DFT results

Crystal  Symmetry  System  Functional  Remark  Result
H interstitial at the coincidence-site-lattice interface between CoAl(110) and Si-terminated 3C-SiC(111)  -  one solute atom per 0.90 nm², matched at 8:11 surface cells, rotated by 12.4°, SiC strained by 3.1% and -3.3%  RPBE  the same calculation in r2SCAN missed its lab check; an idealized interface, with no sites tried inside the SiC; the host has moments that may be an artifact; the interface was relaxed in a higher electronic state; includes a transfer of charge that parted faces wouldn't have  Δ(2γ_int) per solute atom in the Rice-Wang model, solute on the SiC fracture surface (negative = embrittling) -1.46 eV
gas-phase dissociative ionization e⁻ + MeC≡CMe → CH3CCCH2⁺ + H + 2 e⁻  -  parent molecule: 2-butyne  CCSD(T)//ωB97X-D3(BJ)  -  thermochemical threshold Eth(0 K) 11.77 eV
product complex of the gas-phase abstraction Ni(tmeda)Cl2 + SiH3 → Ni(tmeda)Cl + SiH3Cl  -  doublet; tmeda: tetramethylethylenediamine  PBE0-D3(BJ)//ωB97X-D3(BJ) (ωB97X-V for some structures)  not checked against measurements  ΔH_298 with respect to the isolated reactants -145.8 kJ/mol
InGaZnO₄ (amorphous, low density, 4.75 g/cm³)  -  In atom (bonded to 6 O at 2.02 to 2.57 Å), defect-free, quenched sample 3  r2SCAN with semicore states  such values missed their lab check, which had only other elements; a learned potential made the glass  ¹¹⁵In quadrupolar coupling constant C_Q -241 MHz
ideal flat Al-terminated Ru₂Al₃(101) surface in the Os₂Al₃-type phase, free of adsorbates  -  cut with its top layer 0.58 Å above the next (Al) layer, termination variant 1, primitive surface cell  PBEsol + Boltzmann transport  the same calculation in r2SCAN missed its lab check on pure metals  fraction of drift momentum lost in surface scattering, 1 - p (0 if specular) 1.020; one surface's contribution to (ρ − ρ0)d in a thick film, averaged over all current directions 44.48 μΩ cm nm; dρ/d(1/t) per surface in the thick-film limit, J ∥ [010] 6.18 μΩ cm nm; dρ/d(1/t) per surface in the thick-film limit, J ∥ [10-1] 82.78 μΩ cm nm; degree of diffuse electron scattering 1 - p without relaxation (0 when purely specular) 1.019; Δρ·d per surface, thick-film limit, p = 0 43.61 μΩ cm nm
MgAl₂O₄ spinel  -  barium replacing magnesium (BaMg)  HSE06 hybrid DFT  a charge may not be stable; the host's gap may be too narrow  (0/+1) level relative to the valence band maximum 0.78 eV; (0/+1) level's depth below the conduction band minimum 6.40 eV
amorphous GaZnO_x (Ga/Zn = 2/1)  -  O atom (bonded to 3 Zn; to 1 Ga and 3 Zn without the defect; 2.87 Å from the defect) at an O vacancy holding one H (charge -1; as H on metal; the missing O was bonded to 2 Ga and 2 Zn; nearest metals Ga at 1.1 Å, Ga at 1.7 Å, Zn at 2.5 Å, Ga at 3.2 Å and Zn at 3.4 Å)  r2SCAN meta-GGA  such values missed their lab check; a learned potential made the glass; metals trap two of the electrons, and in HSE06 such forms are almost never as stable as charge +1; includes a lasting rearrangement of the glass  ¹⁷O NMR quadrupolar coupling parameter C_Q 3.93 MHz; η (EFG) 0.09
single gas-phase pair of neutral He and Be atoms  -  lowest electronic state found, head-on collision, by centre-of-mass energy  scalar-relativistic PBE0  not checked against measurements  distance of closest approach at 1 eV 1.679 Å; distance of closest approach at 3 eV 1.138 Å; distance of closest approach at 10 eV 0.790 Å; distance of closest approach at 30 eV 0.564 Å; distance of closest approach at 100 eV 0.3457 Å; distance of closest approach at 300 eV 0.1826 Å
Ru_4 on the (101) face of α-cristobalite SiO₂, single silanol number 4.9 OH/nm²  -  unreacted with the surface  HSE06+D3(BJ)//r2SCAN+rVV10  the same calculation in r2SCAN+rVV10 missed its lab check; rests on an intact structure that is metastable against reacting with the surface; the flat form isn't level  energy of the heaped or upright form less the flat-lying form -0.36 eV
bixbyite In2O3  Ia-3  Nb on In's site, on the 24d site with 6 O neighbours at a mean 2.19 Å, with the pure elements as reservoirs  HSE06 hybrid DFT  a hybrid suits this metal reservoir poorly; not checked against measurements  formation energy for EF in the middle of the band gap -5.79 eV; defect charge state q (EF at midgap) 2 e; E_f(q = +2, EF = E_VBM) -8.39 eV
C dangling bond (backed by three Si, a C adatom over a second-layer C) near the interface of nitrided SiO2 on the polar faces of 4H-SiC  -  0.5 Å into the amorphous SiO2 from interface 1, the Si face, (0001), of 4H-SiC against nitrided SiO2, total charge +1, reaction: C-H + H in a bond of the channel → bare C + H2  HISS  one path at one site in one model; the bonds that change differ from those named; an end point may not be fully relaxed; the path dips below its end; the same calculation in HSE06 missed its lab check  energy of the final state relative to the neutral dangling bond alone, H2 in the gas and a hole at the valence edge of 4H-SiC -2.77 eV
interstitial O₂ molecule in a-InGaZnO of composition In:Ga:Zn = 2:1:3  -  at a site beside a void where it rests at charge 0 as a triplet O2 molecule, with O bonded to Zn at 2.39 Å, and O bonded to Zn at 2.20 Å, Zn at 2.35 Å  DD-PBE0  a learned potential made the glass; not checked against measurements, and a related check on crystals missed; one site in one model  effective U parameter (correlation energy) -0.06 eV
Si₃N₄/Si(001)  -  Si atom (bonded to 3 N at 1.69 to 1.97 Å and 1 Si at 2.32 Å; at the interface) in a stack  HSE06 ΔSCF  atoms' shifts narrowly missed their lab check; one small model of the interface; the frozen core made Si's shifts 12% too large in test molecules  Si 2p BE shift (reference: mean Si⁰ peak position inside the Si layer) 2.17 eV
Si2N2O  Cmc21  vacancy of O next to interstitial H, charge -2, spin 1/2, about C1 symmetry  PBEsol on HSE06 geometries  -  N↑ − N↓ summed over all H atoms 0.04 electrons; N↑ − N↓ summed over all N atoms 0.26 electrons; N↑ − N↓ summed over all O atoms 0.08 electrons; N↑ − N↓ summed over all Si atoms 0.62 electrons
bare RuAl(110)  -  C atom (in C3H9OSi; bonded to 3 H and Si; one of 3 alike) of reacted SiMe3(OMe) (split into C3H9OSi (on Al and Ru) and CH3 (on Al and Ru)), coverage 1.00 per nm²  r2SCAN on r2SCAN+rVV10 geometries  other products may be lower  ground-state partial charge on C from Bader analysis -0.78 e; highest minus lowest initial-state C 1s core-level shift (CLS) among like atoms 0.09 eV
gas-phase dissociation BCl3(NMe3) → BCl3 + NMe3  -  -  ωB97M-V//ωB97X-D3(BJ)  not checked against measurements  bond cleavage energy at 0 K 1.33 eV
bare NiSi (010) substrate (Pnma axes, b < a, c)  -  surface Ni atom (bonded to 4 Si, and to Al of the adsorbate; 0.1 Å below the adsorbate-free surface's top heavy atom) beside reacted AlMe2(OiPr) (split into C4H10AlO (on Ni and Si) and CH3 (on Si)), coverage 0.44 per nm²  PBEsol ΔSCF on r2SCAN+rVV10 geometries  its lab check passed, but had no case like this; the thin slab distorts; the surface is metastable, as it has a lower form; its calibration, in a metal, may not carry over; other products may be lower  EB(Ni 2p3/2) (EF = 0, calibrated to one experimental line) 853.21 eV
one Au adatom on free-standing monolayer 1H-MoS₂ with three vacant S columns around one ring  -  -  HSE06+rVV10 on r2SCAN+rVV10 geometries  not checked against measurements; leaving the opening costs more  through-sheet diffusion barrier from where the atom lands 1.15 eV
silylation channel of the gas-phase TaCl₅ + Si₂Cl₆ reaction leading to Ta(SiCl₃)Cl₄ + SiCl₄  -  -  ωB97M-V//ωB97X-D3(BJ)  not checked against measurements  ΔHr(T = 298 K) 22.5 kJ/mol; ΔG of reaction at 100 °C and 1 bar 23.2 kJ/mol; ΔG of reaction at 200 °C and 1 bar 22.8 kJ/mol; ΔG of reaction at 300 °C and 1 bar 22.2 kJ/mol; ΔG of reaction at 400 °C and 1 bar 21.5 kJ/mol
gas-phase dissociation SiMe2(SMe) → SiMe2 + SMe  -  -  B2GP-PLYP-D3(BJ)//ωB97X-D3(BJ)  not checked against measurements  bond cleavage energy at 0 K 2.73 eV
W (110), bare  -  reaction Ru(tmm)(CO)3 → C7H5O3Ru* + H* (by C-H scission; Ru(tmm)(CO)3 = tricarbonyl(trimethylenemethane)ruthenium) at a full inhibitor layer of butylphosphonic acid (bound by BuPO3H2 → PC4H10O3* + ½ H2; 5.4 per nm²), less one molecule per cell,, 1.48 nm² cell, gas at 10 Pa  transition-state theory on r2SCAN+rVV10  not checked against measurements; an unconfirmed saddle; assumes that the H is carried off; the reference layer relaxed to a lower form; with estimated vibrations  log10 of the site-normalized net reaction rate in s⁻¹ at 150 °C, with competing channels neglected -17.0; log10 of the site-normalized net reaction rate in s⁻¹ at 250 °C, with competing channels neglected -14.4; log10 of the site-normalized net reaction rate in s⁻¹ at 350 °C, with competing channels neglected -12.6
amorphous InGaO_x (In/Ga = 1/1)  -  O atom (bonded to 3 In and 1 Ga; 2.97 Å from the defect) at an O vacancy (charge 0; the missing O was bonded to 1 In and 2 Ga; nearest metals Ga at 1.4 Å, Ga at 1.6 Å, In at 2.6 Å, In at 3.8 Å and In at 3.9 Å)  r2SCAN meta-GGA  such values missed their lab check; a learned potential made the glass  ¹⁷O NMR quadrupolar coupling parameter C_Q 2.33 MHz; η (EFG) 0.76
Br⁺ fragment ion production via e⁻ + GeF₂Br → GeF₂ + Br⁺ + 2e⁻ in the gas phase  -  -  ωB97M-V//ωB97X-D3(BJ)  not checked against measurements  thermochemical threshold Eth(0 K) 12.65 eV
bare Mo(110)  -  surface Mo atom (bonded to 10 Mo, and to O of the adsorbate; 0.1 Å above the adsorbate-free surface's top heavy atom; one of 6 alike) beside reacted H2O2 (split into 2 × OH (on Mo)), coverage 0.89 per nm²  r2SCAN ΔSCF on r2SCAN+rVV10 geometries  other products may be lower  EB(Mo 3d5/2) (EF = 0, calibrated to one experimental line) 227.83 eV; Mo 3d5/2 BE shift from the substrate signal -0.06 eV; initial-state component of the Mo 3d5/2 binding energy shift with respect to the substrate line 0.10 eV; relaxation contribution to the Mo 3d5/2 chemical shift with respect to the substrate peak -0.16 eV